DFT results

crystal, space group, case, method, remark, ionization potential (semilocal DFT) [eV], EA (semi-local DFT) [eV]
rhombohedral CsBSe₂(101̄1) surface, No. 167, -, r2SCAN, about 0.8 eV less on a face of like energy, 5.23, 2.42
RbLi2Bi3Se6, C2/m, (001) surface, r²SCAN+rVV10, about 2.1 eV more on a face of like energy, 2.43, 1.01
orthorhombic TlTaF₈(010) surface, No. 65, -, r²SCAN+rVV10, about 0.5 eV less on a face of like energy, 10.86, 6.61
M-type GdTaO4, C2/c, "(110) surface, against: SiC", r2SCAN, -, 5.54, 0.97
trigonal La₃Ga₃Al₂HfO₁₄(101̄0) surface, No. 150, against: SiC, r2SCAN, -, 6.67, 1.74
monoclinic Gd₂O₂(SO₄), No. 15, "(310) slab, against: SiC", r2SCAN, -, 7.14, 2.29
monoclinic TiOF₂·2H₂O(100) surface, No. 4, -, r²SCAN+rVV10, -, 8.46, 4.90
CdIn2S4, Fd-3m, (100) surface, r²SCAN+rVV10, about 0.3 eV more on a face of like energy, 6.43, 4.62
NbBO4, I41/amd, (101) surface, r²SCAN+rVV10, -, 7.33, 4.17
InO, I4/mmm, (101) surface, r²SCAN+rVV10, -, 5.31, 4.32
orthorhombic Cs₂NaAlAs₂(100) surface, No. 72, -, r²SCAN+rVV10, a learned potential puts a cut that couldn't be used 0.08 J/m² lower, 2.55, 0.80
trigonal lithium dichromate(0001) surface, No. 147, -, r²SCAN+rVV10, -, 9.85, 7.62